DFT results

formula, symmetry, functional, result
PbC2O4·2H2O, Pnma, r²SCAN+rVV10, linear pressure coefficient of E_g -120 meV/GPa; theoretical bandgap volume deformation potential α_V 3.72 eV; theoretical V(∂E_g^dir/∂V) 3.12 eV; bulk modulus 31.1 GPa
Sc2FeB6, Pbam, r²SCAN, number of 3d electrons per scandium atom in filled states 1.8; occupied Sc 3d band centre relative to E_F -3.58 eV; number of 3d electrons per iron atom in filled states 6.8; occupied Fe 3d band centre relative to E_F -2.36 eV; number of 2p electrons per boron atom in filled states 2.6; occupied B 2p band centre relative to E_F -4.75 eV